First-principles data

formula; symmetry; theory; elastic constant C13 [GPa]; elastic constant C33 [GPa]; elastic constant C44 [GPa]; Drude plasma energy (mean over directions) [eV]; Drude plasma energy (in the basal plane) [eV]; Drude plasma energy (along c) [eV]
TiHfCN; P4/mmm; PBEsol; 109.8; 544.2; 170.4; 5.969; 5.908; 6.088